Simulation summary

DD-RSH-CAM predicts that the In_Bi defect in rhombohedral Bi2Se3 (space group R-3m) has a d_min(In–Se), q = 0 of 2.73 Å and an In off-site displacement, q = 0 of 0.09 Å.